gaseous Rh(NH2)(OAc)2, name: bis(acetato)(amido)rhodium | r2SCAN-D4//ωB97X-D3(BJ) | Eel(S = 1) − Eel(S = 0): 0.29 eV
gaseous Mo(NtBu)2Cl⁻, singlet, anion of: bis(tert-butylimido)chloromolybdenum | B2GP-PLYP-D3(BJ)//ωB97X-D3(BJ) | Eel(S = 1) − Eel(S = 0): 0.42 eV
gaseous LaMe2⁻, singlet, anion of: dimethyllanthanum | PBE0-D3(BJ)//ωB97X-D3(BJ) | Eel(S = 1) − Eel(S = 0): 0.23 eV
gaseous RuO2, name: ruthenium dioxide | B2GP-PLYP-D3(BJ)//ωB97X-D3(BJ) | Eel(S = 1) − Eel(S = 0): 0.44 eV
gaseous Ir(NMe2)2⁻, singlet, anion of: bis(dimethylamido)iridium | PBE0-D3(BJ)//ωB97X-D3(BJ) | Eel(S = 1) − Eel(S = 0): 0.46 eV
gaseous ReOF4⁻, singlet, anion of: tetrafluorooxorhenium | PBE0-D3(BJ)//ωB97X-D3(BJ) | Eel(S = 1) − Eel(S = 0): 0.24 eV
gaseous Ti(NMe2)(OH)2⁻, singlet, anion of: (dimethylamido)dihydroxotitanium | B2GP-PLYP-D3(BJ)//ωB97X-D3(BJ) (remark: a ground state's spin is unsure) | Eel(S = 1) − Eel(S = 0): 0.19 eV
gaseous Ta(O)H2⁻, singlet, anion of: dihydridooxotantalum | ωB97M-V//ωB97X-D3(BJ) (remark: a ground state's spin is unsure; spin-contaminated) | Eel(S = 1) − Eel(S = 0): 0.01 eV
gaseous W(CO)(NO)⁻, singlet, anion of: carbonyl(nitrosyl)tungsten | B2GP-PLYP-D3(BJ)//ωB97X-D3(BJ) | Eel(S = 1) − Eel(S = 0): 0.70 eV
gaseous CMe2, name: dimethylcarbon | r2SCAN-D4//ωB97X-D3(BJ) (remark: a ground state's spin is unsure) | Eel(S = 1) − Eel(S = 0): -0.30 eV
gaseous TiF2(NH2)⁻, singlet, anion of: amidodifluorotitanium | PBE0-D3(BJ)//ωB97X-D3(BJ) (remark: a ground state's spin is unsure) | Eel(S = 1) − Eel(S = 0): -0.12 eV
gaseous Rh(cod)⁻, singlet, anion of: (1,5-cyclooctadiene)rhodium | ωB97M-V//ωB97X-D3(BJ) (remark: a ground state's spin is unsure) | Eel(S = 1) − Eel(S = 0): 0.01 eV
gaseous HfMeCl, name: chloro(methyl)hafnium | B2GP-PLYP-D3(BJ)//ωB97X-D3(BJ) | Eel(S = 1) − Eel(S = 0): 0.42 eV
gaseous Mo(MeCp)(CO)2⁻, singlet, anion of: dicarbonyl(methylcyclopentadienyl)molybdenum | r2SCAN-D4//ωB97X-D3(BJ) | Eel(S = 1) − Eel(S = 0): 0.14 eV
gaseous Ru(NMe2)3⁺, singlet, cation of: tris(dimethylamido)ruthenium | PBE0-D3(BJ)//ωB97X-D3(BJ) | Eel(S = 1) − Eel(S = 0): 0.14 eV
gaseous NBr2⁺, singlet, cation of: nitrogen dibromide | B2GP-PLYP-D3(BJ)//ωB97X-D3(BJ) | Eel(S = 1) − Eel(S = 0): 0.41 eV